N12 gives the (010) surface of ScPb2BiO6 (space group P21/c) (5.8 Å film) (remark: doubtful: it includes the strain energy of another functional's geometry) a surface energy per unit area of 0.56 J/m^2. DFT-PBEsol gives Ga substituting for Zn (site 6 of 6) in ZnO (space group P3m1) (1 in 18) a computed largest gap near EF of 0.302 eV and a computed energy gap between occupied and unoccupied states of 0.000 eV. In experiments on undoped ZnO (phase not stated), the band gap is 3.37 eV (intrinsic ZnO). HISS+SOC gives the (001) facet of ZrLu2O5 (space group Cmcm) (film 5.4 angstroms in thickness) (remark: doubtful: it includes the strain energy of another functional's geometry) a surface energy per unit area of 1.57 J/m^2. DFT-PBEsol predicts that a Cl-for-F substitution in AgCaF4 (space group I4/mcm) (substitution level 1/16) (remark: doubtful: it relaxed to a cell whose proportions differ from the given one's by over 8%) has a substitutional energy of 2.06 eV. DFT-PBEsol gives Y3Mg2Ga (space group C2/m) an average volume per atom of 24.6 Å^3/atom. RS-DDH predicts that a neutral S vacancy (3-fold site) in AuSbOS (space group P21) (32-atom cell) has a computed largest gap near EF of 2.226 eV and a computed energy gap between occupied and unoccupied states of 2.226 eV. r²SCAN+SOC predicts that the (100) surface of Cu2GeS3 (space group Imm2) (7.5 Å film) has a valence band maximum below the vacuum level of 5.29 eV. SevenNet-l3i5 (machine-learned potential) predicts that La6As2S (space group C2/m) (remark: doubtful: it relaxed to a cell whose proportions differ from the given one's by over 8%) has a θD from elastic constants of 161.2 K. hybrid DFT (HSE06) gives a neutral O monovacancy in cubic spinel copper chromite (28-atom supercell) (remark: doubtful) a total magnetization of the cell of 22 Bohr magnetons and a largest local spin magnetic moment μ_spin of 3.023 Bohr magnetons. DFT-PBEsol gives Pt3PdLa4P2As2O4 (space group Fmm2) (remark: doubtful: the cell and its end members may not have kept one structure) a mixing energy relative to La2Pd2PAsO2 and La2Pt2PAsO2 in the P4mm structure of -5.319 meV atom⁻¹. vdW-DF2 gives Pt10Se15STe4 (space group P1) a density of states within about 0.4 eV of the Fermi energy of 0.290 states/eV per atom. SevenNet-0 (machine-learned potential) gives Zn6AuMn (space group P4/mmm) (remark: doubtful: it relaxed to a cell whose proportions differ from the given one's by over 8%) a single-crystal elastic constant C44 of 1.79 GPa and a ν_VRH of 0.471. DFT (r2SCAN) predicts that a neutral In monovacancy in AlInTiHf (space group P4mm) (32-atom supercell) has an average outward displacement of the defect's nearest neighbors of -0.032 Å and a largest atomic shift in the host crystal of 0.081 Å. DFT-PBEsol gives Cd4SnSe2Te3 (space group C2) a density of states within about 0.4 eV of the Fermi energy of 0.192 states/eV per atom. DFT-PBEsol gives the (010) surface of Ti2N2S (space group Cmc21) (5.9 Å film) a computed energy band gap of 1.58 eV. DFT-PBEsol gives the (100) facet of MoTa4C4 (space group I4/m) (film 10.4 angstroms in thickness) a vacuum work function of 3.72 eV. DFT-PBEsol predicts that RbLiSnBrCl5 (space group P1) has an enthalpy of formation of -1.42 eV per atom. r²SCAN+rVV10 predicts that Ti4Ni7AgAl4 (space group P-43m) (remark: doubtful) has a mixing energy relative to TiAg2Al and TiNi2Al in the Fm-3m structure of 32.84 meV atom⁻¹. DFT (LDA) predicts that neutral interstitial Se in SnZnMnSe4 (space group Imma) (28-atom supercell) has a density of states within about 0.4 eV of the Fermi energy of 0.336 states/eV per atom, a spin polarization near the Fermi level of 30.59 %, a total magnetization of the cell of 17.64 Bohr magnetons and a largest local spin magnetic moment μ_spin of 4.418 Bohr magnetons. DFT (r2SCAN) predicts that a neutral Ag monovacancy (site 1 of 5) in Al3InAg12 (space group P4/mmm) (32-atom supercell, elemental reference states) has a ΔEf of 0.50 eV. DSH gives GaIn2Se2S (space group P3m1) a computed largest gap near EF of 1.732 eV and a computed energy gap between occupied and unoccupied states of 1.732 eV. DFT (r2SCAN) gives Cu4Y3Ge4 (space group Immm) a density of 7.002 g cm⁻³, an average distance from each atom to its closest neighbor of 2.616 Å, a lattice constant a of 4.187 Å, a b-axis lattice constant of 6.625 Å, a c-axis length of 13.88 Å and a mean Ge–neighbor distance (3 nearest neighbors) of 2.509 Å. DFT (r2SCAN) predicts that Co2CrTi (space group P4/mmm) (remark: doubtful) has a lattice constant a of 4.087 Å and a c-axis length of 2.971 Å. N12 gives the (010) facet of AlCuNi (space group Cmcm) (film 11.7 angstroms in thickness) (remark: doubtful: it includes the strain energy of another functional's geometry) a surface energy per unit area of 2.16 J/m^2. TM predicts that a Ni-for-Pd substitution in palladium ditelluride (space group P-3m1) (substitution level 1/9) has a density of states within about 0.4 eV of the Fermi energy of 0.472 states/eV per atom. PET-OMAD-S (machine-learned potential) predicts that a Hg-for-Ga substitution (4-fold site) in Al4Ga3AgCa2 (space group C222) (substitution level 1/9) has a substitutional energy of 0.10 eV. DFT-PBEsol gives the (101) facet of Ruddlesden-Popper Fe2Sr3O6 (space group I4/mmm) (film 3.7 angstroms in thickness) (remark: not the ground state) a net magnetic moment μ of 0.91 μB per atom. DFT (LDA) predicts that the (11-20) surface of InSbSe2 (space group R-3m) (10.4 Å film) has a computed energy band gap of 0.00 eV. DFT (r2SCAN) predicts that the (0001) facet of ilmenite cobalt titanate (film 13.8 angstroms in thickness) has a net magnetic moment μ of 0.60 μB per atom. DFT (r2SCAN) gives a neutral P antisite on the N site (site 3 of 3) in Al3InN3P (space group Pm) (32-atom supercell) a computed largest gap near EF of 0.600 eV and a computed energy gap between occupied and unoccupied states of 0.600 eV. DFT-PBEsol gives a neutral P antisite on the Al site (site 2 of 2) in Al4Ga3P7 (space group R3) (28-atom supercell, elemental reference states) a ΔEf of 2.97 eV. hybrid DFT (HSE06) predicts that a neutral Zn antisite on the Ge site in SnZnGe2O7 (space group C2) (33-atom supercell) has an average outward displacement of the defect's nearest neighbors of 0.161 Å and a largest atomic shift in the host crystal of 0.865 Å.